Simulation summary

r2SCAN gives NbB2 (space group P63/mmc) a ρ<sub>calc</sub> of 6.03 g/cm3, an E<sub>hull</sub> (compound itself excluded from the hull) of 496 meV/atom, an E<sub>coh</sub> of 6.53 eV atom⁻¹ and a density of states at the Fermi level of 0.48 per eV per atom. In the lab, NbB2 (P6/mmm) shows a cohesive energy of 480.3 kcal/mol (derived from the formation enthalpy). In the lab, NbB2 (hexagonal, P6/mmm) shows a density of 6.97 g/cm³.